With r2SCAN meta-GGA, we obtain for AlWCa2 [Pmma] a ΔE_f of -0.08 eV atom⁻¹. With r²SCAN+rVV10, we obtain for HgBH3Te [P31] a crystal density of 5.47 g/cm³, a formation energy with respect to competing phases of 99 meV/atom and an E_coh per atom of 2.74 eV atom⁻¹. With r²SCAN+rVV10, we obtain for BiCrMg2 [Cmcm] a largest atomic magnetic moment of 3.19 Bohr magnetons, a J_s of 0.00 T and an abs(P(E_F)) of 0.00 %. Calculations on a (2 1 1)-oriented surface of Mo2NaKO6 [P4/mmm] with r2SCAN meta-GGA yield a specific surface energy of 1.15 J/m^2. Calculations on Mg2InRuO6 [R3] with r2SCAN meta-GGA yield a formation energy with respect to competing phases of 28 meV/atom. Calculations on V2PdMgO6 [C2/m] with r²SCAN+U (remark: the magnetic order is undecided) yield a net magnetization of 0.03 μB/atom. Calculations on WC-type niobium mononitride with r2SCAN meta-GGA yield a net magnetization of 0.00 μB/atom. With r2SCAN meta-GGA, we obtain for a (0 1 1)-oriented surface of RuCoY [Imma] a specific surface energy of 1.75 J/m^2.